Calculated properties

Cs2CaCl4 [Cmcm] by DD-r²SCANH with spin-orbit coupling -> lowest direct band-to-band transition energy minus band gap in DD-r2SCANH 0.00 eV
RaHfF6 [No. 225] by DD-r²SCANH with spin-orbit coupling -> lowest direct band-to-band transition energy minus band gap in DD-r2SCANH 0.09 eV
K2Pb2O3 [No. 199] by DD-r²SCANH with spin-orbit coupling -> lowest direct band-to-band transition energy minus band gap in DD-r2SCANH 0.02 eV
SrCu2S2 [No. 12] by DD-r²SCANH with spin-orbit coupling -> lowest direct band-to-band transition energy minus band gap in DD-r2SCANH 0.41 eV
K3La3Te2S4 [R-3m] by DD-r²SCANH with spin-orbit coupling -> lowest direct band-to-band transition energy minus band gap in DD-r2SCANH 0.78 eV
K4HgO3 [C2/m] by DD-r²SCANH with spin-orbit coupling -> lowest direct band-to-band transition energy minus band gap in DD-r2SCANH 0.10 eV
AgBiOS [No. 129] by DD-r²SCANH with spin-orbit coupling -> lowest direct band-to-band transition energy minus band gap in DD-r2SCANH 0.34 eV
K2CS3·2H2O [P1] by DD-r²SCANH -> lowest direct band-to-band transition energy minus band gap in DD-r2SCANH 0.02 eV
CuB9N9I [P-6] by DD-r²SCANH with spin-orbit coupling -> lowest direct band-to-band transition energy minus band gap in DD-r2SCANH 0.00 eV
K2LiGaAs2 [No. 72] by DD-r²SCANH with spin-orbit coupling -> lowest direct band-to-band transition energy minus band gap in DD-r2SCANH 0.00 eV
RbKSiF6 [No. 216] by DD-r²SCANH with spin-orbit coupling -> lowest direct band-to-band transition energy minus band gap in DD-r2SCANH 0.00 eV
lithium zinc germanate [No. 7] by DD-r²SCANH with spin-orbit coupling -> lowest direct band-to-band transition energy minus band gap in DD-r2SCANH 0.00 eV
matlockite-type lead fluoroiodide by DD-r²SCANH with spin-orbit coupling -> lowest direct band-to-band transition energy minus band gap in DD-r2SCANH 0.00 eV
CaLu2O2F4 [P-3m1] by DD-r²SCANH with spin-orbit coupling -> lowest direct band-to-band transition energy minus band gap in DD-r2SCANH 0.33 eV
YAsOSe2 [No. 13] by DD-r²SCANH with spin-orbit coupling -> lowest direct band-to-band transition energy minus band gap in DD-r2SCANH 0.00 eV
BeHfN2 [No. 156] by DD-r²SCANH with spin-orbit coupling -> lowest direct band-to-band transition energy minus band gap in DD-r2SCANH 0.78 eV
rubidium hexafluorobismuthate [No. 148] by DD-r²SCANH with spin-orbit coupling -> lowest direct band-to-band transition energy minus band gap in DD-r2SCANH 0.22 eV
strontium disulfide [No. 140] by DD-r²SCANH with spin-orbit coupling -> lowest direct band-to-band transition energy minus band gap in DD-r2SCANH 0.71 eV
double perovskite Sr2ScTaO6 [No. 14] by DD-r²SCANH with spin-orbit coupling -> lowest direct band-to-band transition energy minus band gap in DD-r2SCANH 0.03 eV
ordered AgTe0.5S1.5 [No. 9] by DD-r²SCANH with spin-orbit coupling -> lowest direct band-to-band transition energy minus band gap in DD-r2SCANH 0.10 eV
RbOCN [R3m] by DD-r²SCANH with spin-orbit coupling -> lowest direct band-to-band transition energy minus band gap in DD-r2SCANH 0.27 eV
BeP2O6 [I-42m] by DD-r²SCANH -> lowest direct band-to-band transition energy minus band gap in DD-r2SCANH 0.07 eV
CaTiF6 [Fm-3m] by DD-r²SCANH -> lowest direct band-to-band transition energy minus band gap in DD-r2SCANH 0.00 eV
Ca3PbHfO6 [No. 167] by DD-r²SCANH with spin-orbit coupling -> lowest direct band-to-band transition energy minus band gap in DD-r2SCANH 0.00 eV
Si9O16(OH)4 [No. 5] by DD-r²SCANH -> lowest direct band-to-band transition energy minus band gap in DD-r2SCANH 0.05 eV
Al2SiO4F2 [Cm] by DD-r²SCANH -> lowest direct band-to-band transition energy minus band gap in DD-r2SCANH 0.00 eV
InGaTe2 [P63mc] by DD-r²SCANH with spin-orbit coupling -> lowest direct band-to-band transition energy minus band gap in DD-r2SCANH 0.05 eV
BaSbO3 [Fm-3m] by DD-r²SCANH with spin-orbit coupling -> lowest direct band-to-band transition energy minus band gap in DD-r2SCANH 1.21 eV
Mg2P2O7·3H2O [No. 1] by DD-r²SCANH -> lowest direct band-to-band transition energy minus band gap in DD-r2SCANH 0.10 eV
dittmarite-type KMgPO4·H2O by DD-r²SCANH -> lowest direct band-to-band transition energy minus band gap in DD-r2SCANH 0.02 eV
ilmenite-type CuVO3 [No. 148] by DD-r²SCANH with spin-orbit coupling -> lowest direct band-to-band transition energy minus band gap in DD-r2SCANH 0.04 eV
LuBiSe3 [No. 12] by DD-r²SCANH with spin-orbit coupling -> lowest direct band-to-band transition energy minus band gap in DD-r2SCANH 0.42 eV